Calculated properties

Compound  Symmetry  Theory  Result
Zr2AgC  R-3m  r²SCAN  Vzz(C) 0.16 ×10²¹ V/m²; EFG asymmetry parameter η at the C site 0.00
InRuNi2B  P4/mmm, no. 123  r²SCAN  Vzz(Ni) 1.99 ×10²¹ V/m²; EFG asymmetry parameter η at the Ni site 0.85; absolute value of the nuclear quadrupole coupling constant of nickel 7.81 MHz; highest zero-field quadrupole resonance frequency of the Ni nuclei 4.35 MHz; Vzz(Ru) -8.53 ×10²¹ V/m²; EFG asymmetry parameter η at the Ru site 0.00
ZnMnScS4  Imma  r²SCAN  Vzz(Zn) -1.28 ×10²¹ V/m²; EFG asymmetry parameter η at the Zn site 0.24; absolute value of the nuclear quadrupole coupling constant of zinc 3.79 MHz; highest zero-field quadrupole resonance frequency of the Zn nuclei 1.12 MHz; Vzz(Mn) 1.60 ×10²¹ V/m²; EFG asymmetry parameter η at the Mn site 0.19
Sr3InRhO6  R-3c  r²SCAN  Vzz(Sr) 4.38 ×10²¹ V/m²; EFG asymmetry parameter η at the Sr site 0.03; absolute value of the nuclear quadrupole coupling constant of strontium 32.3 MHz; highest zero-field quadrupole resonance frequency of the Sr nuclei 5.38 MHz; Vzz(In) -9.02 ×10²¹ V/m²; EFG asymmetry parameter η at the In site 0.00
C4H17N8O4PS2  P-1, no. 2  r²SCAN+rVV10  Vzz(P) 0.54 ×10²¹ V/m²; EFG asymmetry parameter η at the P site 0.80
CoFr2Se2  Ibam, no. 72  r²SCAN+rVV10  Vzz(Fr) -11.7 ×10²¹ V/m²; EFG asymmetry parameter η at the Fr site 0.34; Vzz(Co) -2.29 ×10²¹ V/m²; EFG asymmetry parameter η at the Co site 0.53; absolute value of the nuclear quadrupole coupling constant of cobalt 23.3 MHz; highest zero-field quadrupole resonance frequency of the Co nuclei 4.84 MHz
PaK3Ge2Te6  C2/m, no. 12  r²SCAN+rVV10  Vzz(Pa) 13.6 ×10²¹ V/m²; EFG asymmetry parameter η at the Pa site 0.01; Vzz(Ge) -1.57 ×10²¹ V/m²; EFG asymmetry parameter η at the Ge site 0.00; absolute value of the nuclear quadrupole coupling constant of germanium 7.44 MHz; highest zero-field quadrupole resonance frequency of the Ge nuclei 1.24 MHz
Au2Sc6CO  Fm-3m, no. 225  r²SCAN  Vzz(O) 0.00 ×10²¹ V/m²
C24H26N2O2Si2  P-1  r²SCAN+rVV10  Vzz(O) 14.1 ×10²¹ V/m²; EFG asymmetry parameter η at the O site 0.33; absolute value of the nuclear quadrupole coupling constant of oxygen 8.72 MHz; highest zero-field quadrupole resonance frequency of the O nuclei 2.56 MHz
FeGdNaH6  F-43m, no. 216  r²SCAN  Vzz(Na) 0.00 ×10²¹ V/m²; Vzz(Gd) 0.00 ×10²¹ V/m²; Vzz(Fe) 0.00 ×10²¹ V/m²; Vzz(H) 0.82 ×10²¹ V/m²; EFG asymmetry parameter η at the H site 0.39; absolute value of the nuclear quadrupole coupling constant of hydrogen 0.057 MHz
BeHCl  Cmc21, no. 36  r²SCAN+rVV10  Vzz(Be) -0.24 ×10²¹ V/m²; EFG asymmetry parameter η at the Be site 0.98; absolute value of the nuclear quadrupole coupling constant of beryllium 0.309 MHz; highest zero-field quadrupole resonance frequency of the Be nuclei 0.178 MHz; Vzz(H) 1.48 ×10²¹ V/m²; EFG asymmetry parameter η at the H site 0.29
AlZn7La2  P-4m2, no. 115  r²SCAN  Vzz(La) 6.43 ×10²¹ V/m²; EFG asymmetry parameter η at the La site 0.11; absolute value of the nuclear quadrupole coupling constant of lanthanum 32.0 MHz; highest zero-field quadrupole resonance frequency of the La nuclei 6.86 MHz; Vzz(Al) -1.81 ×10²¹ V/m²; EFG asymmetry parameter η at the Al site 0.00
C21H15NS2  P-1, no. 2  r²SCAN+rVV10  Vzz(N) -7.90 ×10²¹ V/m²; EFG asymmetry parameter η at the N site 0.05; absolute value of the nuclear quadrupole coupling constant of nitrogen 3.91 MHz; highest zero-field quadrupole resonance frequency of the N nuclei 2.97 MHz
ZrPuCuS4  Imma, no. 74  r²SCAN  Vzz(Cu) -0.60 ×10²¹ V/m²; EFG asymmetry parameter η at the Cu site 0.98; absolute value of the nuclear quadrupole coupling constant of copper 3.20 MHz; highest zero-field quadrupole resonance frequency of the Cu nuclei 1.84 MHz; Vzz(Zr) -3.87 ×10²¹ V/m²; EFG asymmetry parameter η at the Zr site 0.73
Ga3CuCa3Si2  P-62m, no. 189  r²SCAN  Vzz(Si) -6.04 ×10²¹ V/m²; EFG asymmetry parameter η at the Si site 0.00
BiSc4AsSe2  P2/m, no. 10  r²SCAN  Vzz(Bi) 5.05 ×10²¹ V/m²; EFG asymmetry parameter η at the Bi site 0.54; absolute value of the nuclear quadrupole coupling constant of bismuth 51.6 MHz; highest zero-field quadrupole resonance frequency of the Bi nuclei 8.39 MHz; Vzz(As) 0.71 ×10²¹ V/m²; EFG asymmetry parameter η at the As site 0.33